r2SCAN run on MnPt6Au [P4/mmm] finished: d ln μ/d ln V of the magnetic moment μ = 0.59, bulk modulus B = 231 GPa
r2SCAN run on Ti4InSbN2 [P-6m2] finished: avg. Bader vol. (Ti) = 10.1 Å³, avg. Bader vol. (In) = 26.3 Å³, avg. Bader vol. (Sb) = 25.0 Å³, avg. Bader vol. (N) = 12.2 Å³
r2SCAN+rVV10 shifted to the HSE06 gap run on In(IO3)2(OH)·H2O [P-1] finished: static refractive index n(0) = 1.90, ion-clamped dielectric constant = 3.62, index of refraction at 589 nm = 1.94, double refraction at long wavelengths = 0.179, birefringence value (Δn) at λ = 589 nm = 0.197, Abbe's number = 30
r2SCAN run on K3Na3Nb8O15(PO4)5 [R32] finished: B/G ratio = 1.89, longitudinal speed of sound = 6.81 km/s, shear sound velocity = 3.80 km/s, Debye velocity = 4.23 km/s, Debye temperature = 533 K, amorphous limit of the lattice thermal conductivity = 1.4 W/m-K
r2SCAN+rVV10 run on Rb2FeCrSe4 [Fddd] finished: volume per atom = 29 Å3/atom
r2SCAN run on Y8GeSe4S3 [R-3m] finished: unscreened plasma frequency = 3.76 eV, vF,rms = 5.77 ×10⁵ m/s, product of electrical resistivity ρ and carrier mean free path λ = 21.5 ×10⁻¹⁶ Ω m², lowest plasma frequency ωp = 3.05 eV, largest intraband plasma frequency = 4.07 eV, resistivity–mean free path product along the best axis = 18.5 ×10⁻¹⁶ Ω m²
r2SCAN + SOC run on Pb2HgCl4 [C2/m] finished: valence-band spin-splitting energy = 0.00 meV, coefficient α of the SOC-induced valence-band spin splitting = 0.00 eV Å, magnitude of the conduction-band spin splitting = 0.00 meV, coefficient α of the linear-in-k spin splitting in the conduction band = 0.00 eV Å
r2SCAN run on Au3Sb2 [R-3m] finished: ΔHf = 0.0 eV per atom
r2SCAN+U run on CaFeSiO5 [C2/c] (remark: elastically unstable) finished: elastic stiffness constant C44 = -38.9 GPa, elastic stiffness constant C55 = 79.4 GPa, elastic stiffness constant C66 = 60.6 GPa, elastic stiffness constant C15 = 30.8 GPa, elastic stiffness constant C25 = 44.2 GPa, elastic stiffness constant C35 = -4.8 GPa
r2SCAN run on lanthanum sulfate [C2/c] finished: B/G ratio = 2.01, longitudinal speed of sound = 4.89 km/s, shear sound velocity = 2.68 km/s, Debye velocity = 2.98 km/s, Debye temperature = 362 K, amorphous limit of the lattice thermal conductivity = 0.95 W/m-K
r2SCAN run on Sr4Nb3O10 [I4/mmm] finished: volume per atom = 14 Å3/atom
r2SCAN+rVV10 run on TaWTe4 [Cm] finished: avg. Bader vol. (Ta) = 15.0 Å³, avg. Bader vol. (W) = 17.0 Å³, avg. Bader vol. (Te) = 31.2 Å³